Computed values

Within PBEsol ΔSCF on HSE06 geometries, a Si atom (bonded to 1 O at 1.66 Å, 2 Ge at 2.41 to 2.43 Å and 1 Si at 2.44 Å; 0.7 Å into the Si0.25Ge0.75 from the interface) in a stack of SiO2 film on a relaxed Si0.25Ge0.75(001) substrate (remark: atoms' shifts narrowly missed their lab check; one small model of the interface; the alloy is an ordered stand-in; the frozen core made Si's shifts 12% too large in test molecules) is found to have a ΔE_B(Si 2p) referenced to the average line position inside the Si0.25Ge0.75 of 0.78 eV, an initial-state shift ΔE_B of the Si 2p level relative to its mean in the interior of the Si0.25Ge0.75 of 0.50 eV and a Si 2p final-state shift vs. the mean BE inside the Si0.25Ge0.75 layer of 0.28 eV. Within HSE06 ΔSCF, a Si atom (bonded to 2 O at 1.64 to 1.92 Å and 2 Si at 2.35 to 2.38 Å; 4.1 Å from the defect's centre; 0.9 Å into the Si from the interface) at a Si vacancy (charge 0; 0.6 Å into the Si from the interface) in a stack of SiO2/Si(001) (model 3) (remark: atoms' shifts narrowly missed their lab check; one small model of the interface; includes a wider rearrangement of the stack; atoms move off their sites; the frozen core made Si's shifts 12% too large in test molecules) is found to have a ΔBE(Si 2p) vs. the interior mean of defect-free Si of 2.20 eV. Within HSE06 ΔSCF on r2SCAN geometries, the gallium–gallium complex (Ga_Si–Ga_Si) in diamond cubic Si in Fd-3m, cubic (charge 0, atom: Si with 3 Si at 2.34 to 2.37 Å and 1 Ga at 2.36 Å, 2.4 Å from the defect) (remark: such values missed their lab check; one k-point can split like atoms by about 0.3 eV; the frozen core may make Si's shifts 10 to 20% too large) is found to have a binding-energy shift of the Si 2p photoemission peak from its position in the defect-free material of -0.28 eV. Within PBEsol ΔSCF on HSE06 geometries, a Si atom (bonded to 2 O at 1.61 Å, 1 N at 1.72 Å and 1 S at 2.12 Å; bonded to the added S; 2.8 Å into the amorphous Si4O5N2 from the interface) at an N dangling bond (backed by two Si) with S in place of the N (charge 0; 4.8 Å into the amorphous Si4O5N2 from the interface) in a stack of Si4O5N2/Si(001) (remark: atoms' shifts narrowly missed their lab check; one small model of the interface; the frozen core made Si's shifts 12% too large in test molecules; includes this model's interface dipole) is found to have a ΔBE(Si 2p) vs. the interior mean of defect-free Si of 3.05 eV, an initial-state part of ΔE_B(Si 2p) w.r.t. the mean E_B of interior sites in the Si with the defect absent of 1.45 eV and a Si 2p final-state shift, referenced to the mean peak position in the interior of the pristine Si of 1.60 eV. Within HSE06 ΔSCF on r2SCAN geometries, interstitial hydrogen (H_i) in zincblende SiGe (an ordered alloy, charge -1, atom: Si with 1 H at 1.61 Å and 4 Ge at 2.38 to 2.63 Å, 1.6 Å from the defect) (remark: such values missed their lab check; one k-point can split like atoms by about 0.3 eV; the frozen core may make Si's shifts 10 to 20% too large; it gave Si-H's shift the wrong sign) is found to have a binding-energy shift of the Si 2p photoemission peak from its position in the defect-free material of -0.46 eV. A Si atom (bonded to 3 O at 1.61 to 1.64 Å and 1 N at 1.73 Å; 0.8 Å into the amorphous SiO2 from the interface) in a stack of SiO2-covered Si3N4 (model 2) was studied in HSE06 ΔSCF (remark: atoms' shifts narrowly missed their lab check; one small model of the interface; the frozen core made Si's shifts 12% too large in test molecules; includes this model's interface dipole), where its Si 2p chemical shift from the average binding energy in the bulk-like region of the amorphous Si3N4 equals 1.29 eV. Within PBEsol ΔSCF on r2SCAN geometries, the tin–hydrogen complex (Sn_Si–H_i) in α-quartz SiO2 (charge +1, atom: Si with 4 O at 1.59 to 1.71 Å, 2.3 Å from the defect) (remark: such values missed their lab check; the frozen core may make Si's shifts 10 to 20% too large) is found to have a binding-energy shift of the Si 2p photoemission peak from its position in the defect-free material of 1.41 eV. A Si atom (bonded to 4 C at 1.83 to 1.88 Å; 2.6 Å from the defect's centre; 5.1 Å into the 4H-SiC from the interface) at interstitial C (charge +1; spin moment 1 μB; 7.3 Å into the 4H-SiC from the interface) in a stack of 4H-SiC(11-20)/SiO2 interface structure was studied in PBEsol ΔSCF on HSE06 geometries (remark: atoms' shifts narrowly missed their lab check; one small model of the interface; the mean of any spin-split line; the frozen core made Si's shifts 12% too large in test molecules), where its ΔE_B(Si 2p) relative to the mean E_B inside the 4H-SiC without the defect equals 0.37 eV.